{"compound": "trigonal ordered GaSe0.5S0.5", "space_group": "P3m1", "system": "two-dimensional crystal, 4L", "method": "RPBE+D3", "electron affinity (EA) [eV]": 3.75}
{"compound": "trigonal ZrSiC2", "space_group": "P3m1", "method": "PBE", "a-axis length [Å]": 3.323, "c-axis lattice parameter [Å]": 16.85}
{"compound": "MnP-type PdGe", "space_group": "Pnma", "system": "(001) surface, 6.2 Å film", "method": "PET-OMAD-S (machine-learned potential)", "surface energy γ [J/m2]": 1.27}
{"compound": "trigonal LiAg2", "space_group": "P-3m1", "method": "PBE+D3", "average volume per atom [A^3/atom]": 16.0}
{"compound": "cubic Fe8CN", "space_group": "Fm-3m", "method": "PBEsol", "density of electronic states g(E) within roughly 0.4 eV on either side of the Fermi level [states/eV per atom]": 1.098, "spin polarization near the Fermi level [%]": -35.44, "largest on-site spin moment [μ_B]": 2.930}
{"compound": "orthorhombic HfTi2VO8", "space_group": "Cmm2", "method": "PBEsol", "density of electronic states g(E) within roughly 0.4 eV on either side of the Fermi level [states/eV per atom]": 0.310, "spin polarization near the Fermi level [%]": 86.87, "largest on-site spin moment [μ_B]": 0.715}
{"compound": "cubic NbAl12", "space_group": "Im-3", "method": "PBEsol", "a-axis length [Å]": 7.614}
{"compound": "CsCl-type MgRh(110)", "system": "8.7 Å thick film", "method": "PBEsol", "surface energy γ [J/m2]": 1.72}
{"compound": "rhombohedral Hf4CN3", "space_group": "R-3m", "system": "P incorporated on the N sublattice (site 1 of 2), 1 of 12 replaced", "method": "r²SCAN", "density of electronic states g(E) within roughly 0.4 eV on either side of the Fermi level [states/eV per atom]": 0.232}
{"compound": "trigonal HfSnS2Se2", "space_group": "P3m1", "system": "Sb incorporated on the Se sublattice (next to 3 Hf), 12.5% Sb-doped", "method": "PBE+D3(BJ)", "a-axis length [Å]": 3.691, "c-axis lattice parameter [Å]": 12.12, "average distance from the dopant site to its 3 nearest neighbors [Å]": 2.955, "volumetric strain based on volume per atom [%]": 0.376}
{"compound": "LaYO3", "space_group": "P3m1", "system": "neutral O vacancy (4-fold site), 30-atom cell, from the pure elements", "method": "PBE", "remark": "doubtful: it includes the strain energy of another functional's geometry", "E_f [eV]": 6.64}
{"compound": "orthorhombic HfZrAl", "space_group": "Ima2", "method": "MACE-MPA-0 (machine-learned potential)", "bulk modulus B [GPa]": 107}